We ran DFT (LDA) on trigonal C4 Mo1 Si1 Ti2 (P3m1, No. 156) and found that its density of states within about 0.2 eV of the Fermi energy is 0.322 states/eV per atom.
When tetragonal Ba2 Cr2 F2 O1 Se2 (I4/mmm, No. 139) is calculated with DFT-PBEsol (remark: not the ground state), the density of states within about 0.2 eV of the Fermi energy is 0.350 states/eV per atom, the spin polarization P close to the Fermi level is 61.14 %, the Hill shear modulus is 32.82 GPa, the aggregate Young's modulus Y (VRH) is 83.82 GPa, the elastic stiffness coefficient c11 is 112.5 GPa and the elastic stiffness coefficient c12 is 58.49 GPa.
We ran DFT-r2SCAN on tetragonal Al2 Ni1 Pt1 (P4/mmm, No. 123) (uniaxial strain ∥ [001]: +1.6%) and found that its density of states within about 0.2 eV of the Fermi energy is 0.424 states/eV per atom, its avg. Fermi velocity v_F is 6.471 10⁵ m/s, its strain energy E_s is 0.959 meV atom⁻¹ and its tension-positive uniaxial stress is 1.339 GPa.
When tetragonal Ir1 Pt1 (P4/nmm, No. 129) is calculated with LDA (VWN), the density of states within about 0.2 eV of the Fermi energy is 1.120 states/eV per atom and the avg. Fermi velocity v_F is 4.533 10⁵ m/s.